## C15 HfZn2 in Fd-3m, No. 227, neutral v_Zn center, supercell size: 24 atoms
r²SCAN results
average outward movement of the atoms coordinating the defect site: -0.062 Å
greatest distance moved by any host atom: 0.065 Å

## 2H-TaS2, neutral v_Ta center, supercell size: 24 atoms
PBE+D3(BJ) results
average outward movement of the atoms coordinating the defect site: 0.022 Å
greatest distance moved by any host atom: 0.068 Å

## orthorhombic TaNbN2 in Pmma, No. 51, neutral v_Nb center, supercell size: 32 atoms
GGA-PBEsol results
average outward movement of the atoms coordinating the defect site: 0.066 Å
greatest distance moved by any host atom: 0.089 Å

## antiperovskite Y3TlC, neutral v_C center, supercell size: 40 atoms
GGA-PBEsol results
average outward movement of the atoms coordinating the defect site: 0.069 Å
greatest distance moved by any host atom: 0.069 Å

## monoclinic Ba2Pd7Hg3O14 in C2/m, No. 12, neutral v_O center (site 5 of 5), supercell size: 26 atoms
GGA-PBE results
average outward movement of the atoms coordinating the defect site: -0.254 Å
greatest distance moved by any host atom: 0.421 Å

## orthorhombic ScNbB2 in Pmc21, No. 26, neutral Sc_Nb center, supercell size: 32 atoms
GGA-PBE results
average outward movement of the atoms coordinating the defect site: 0.025 Å
greatest distance moved by any host atom: 0.047 Å

## orthorhombic LiSr2Ge3 in Pnnm, No. 58, neutral v_Ge center (4-fold site), supercell size: 48 atoms
GGA-PBEsol results
average outward movement of the atoms coordinating the defect site: 0.025 Å
greatest distance moved by any host atom: 0.201 Å

## cubic Cu2O in Pn-3m, No. 224, neutral v_Cu center, supercell size: 24 atoms
GGA-PBE results
average outward movement of the atoms coordinating the defect site: -0.076 Å
greatest distance moved by any host atom: 0.076 Å

## trigonal Hf2S3Se in P3m1, No. 156, neutral v_S center (site 2 of 3), supercell size: 24 atoms
PBE+D3(BJ) results
average outward movement of the atoms coordinating the defect site: 0.053 Å
greatest distance moved by any host atom: 0.053 Å

## trigonal Nb2C in P-3m1, No. 164, neutral v_Nb center, biaxial ε_∥ = -1% on (0001), 27 atoms/cell
GGA-PBEsol results
average outward movement of the atoms coordinating the defect site: 0.054 Å
greatest distance moved by any host atom: 0.056 Å

## tetragonal GeSiC2 in P-4m2, No. 115, neutral v_C center, supercell size: 32 atoms
GGA-PBE results
average outward movement of the atoms coordinating the defect site: -0.039 Å
greatest distance moved by any host atom: 0.130 Å

## SnSi2CGe2 in P3m1, neutral Sn vacancy, 24-atom cell
r²SCAN results
remark: doubtful: the result may have an error that comes from the set-up or the analysis
average outward movement of the atoms coordinating the defect site: 0.330 Å

## CuAu-I-type Ga2SbAs, neutral v_Sb center, supercell size: 32 atoms
GGA-PBE results
average outward movement of the atoms coordinating the defect site: -0.491 Å
greatest distance moved by any host atom: 0.691 Å

## tetragonal InSi2TaO8 in I-4m2, No. 119, neutral v_Si center (site 2 of 2), supercell size: 36 atoms
GGA-PBE results
average outward movement of the atoms coordinating the defect site: 0.083 Å
greatest distance moved by any host atom: 0.189 Å

## WMoS2Te2 in P3m1, neutral W-on-Mo antisite, 24-atom cell
PBE+D3(BJ) results
average outward movement of the atoms coordinating the defect site: 0.001 Å
greatest distance moved by any host atom: 0.009 Å

## 2H-AuAlO2 in P63/mmc, neutral O vacancy, 32-atom cell
GGA-PBEsol results
average outward movement of the atoms coordinating the defect site: -0.230 Å
greatest distance moved by any host atom: 0.938 Å

## triclinic Si7CGe6 in P1, No. 1, neutral v_Si center (site 5 of 7), supercell size: 28 atoms
LDA results
remark: doubtful: the result may have an error that comes from the set-up or the analysis
average outward movement of the atoms coordinating the defect site: 0.290 Å

## Mo2SSe3 in P3m1, neutral Mo vacancy (next to 3 S and 3 Se), 24-atom cell
PBE+D3(BJ) results
average outward movement of the atoms coordinating the defect site: -0.033 Å
greatest distance moved by any host atom: 0.111 Å

## HfThSi2O8 in I-4m2, neutral Si vacancy (site 1 of 2), 36-atom cell
r²SCAN results
average outward movement of the atoms coordinating the defect site: -0.236 Å
greatest distance moved by any host atom: 0.566 Å

## monoclinic HfZrS3Se in Pm, No. 6, neutral Se_S center (site 1 of 3), supercell size: 24 atoms
PBE+D3(BJ) results
average outward movement of the atoms coordinating the defect site: 0.034 Å
greatest distance moved by any host atom: 0.042 Å

## beta-Si3N4, neutral v_Si center, supercell size: 28 atoms
r²SCAN results
average outward movement of the atoms coordinating the defect site: 0.133 Å
greatest distance moved by any host atom: 0.217 Å

## tetragonal NiCo2S4 in I41/amd, No. 141, neutral v_S center, supercell size: 28 atoms
GGA-PBE results
average outward movement of the atoms coordinating the defect site: 0.204 Å
greatest distance moved by any host atom: 0.337 Å

## chalcopyrite MgSnP2, neutral v_P center, supercell size: 32 atoms
GGA-PBE results
average outward movement of the atoms coordinating the defect site: 0.028 Å
greatest distance moved by any host atom: 0.356 Å

## monoclinic Zr3TiPt4Si4 in Pm, No. 6, neutral Si_Pt center (site 1 of 4), supercell size: 24 atoms
r²SCAN results
average outward movement of the atoms coordinating the defect site: -0.016 Å
greatest distance moved by any host atom: 0.194 Å